DFT results

Formula & Method & Remark & Result \\
\hline
gas-phase reaction AlCl(OH)2 → AlCl(OH) + OH & CCSD(T)//PBE0-D3(BJ) & not checked against measurements & bond dissociation enthalpy, ΔH_298 536.4 kJ mol⁻¹ \\
gas-phase reaction GaCl3(C2H4) → GaCl3 + C2H4 & ωB97M-V//PBE0-D3(BJ) & this method missed its lab check & bond dissociation enthalpy, ΔH_298 44.7 kJ mol⁻¹; reaction free energy at 298 K and 1 bar 6 kJ mol⁻¹; reaction free energy at 500 K and 1 bar -22 kJ mol⁻¹; reaction free energy at 700 K and 1 bar -48 kJ mol⁻¹ \\
gas-phase reaction WCl5(NEtMe) → WCl5 + NEtMe & CCSD(T)//PBE0-D3(BJ) & not checked against measurements; spin-orbit coupling is treated only roughly & bond dissociation enthalpy, ΔH_298 223.1 kJ mol⁻¹ \\
gas-phase reaction MgMe2 → MgMe + Me & CCSD(T)//PBE0-D3(BJ) & not checked against measurements & bond dissociation enthalpy, ΔH_298 267.7 kJ mol⁻¹ \\